Crystal	Symmetry	Theory	Result
pyrochlore La2Hf2O7	Fd-3m	DFT-r2SCAN	highest lattice vibrational frequency 760 cm^-1; average phonon frequency 308 cm^-1; Debye temp. (from avg. phonon frequency) 591 K; largest phonon band gap 61 cm^-1; zero-point energy 57.3 meV/atom; isochoric specific heat capacity (298 K) 0.297 J/(g K)
SbOSe	C2	r²SCAN+rVV10	highest lattice vibrational frequency 665 cm^-1; zone-center wavenumber ν_LO of the highest longitudinal mode 665 cm^-1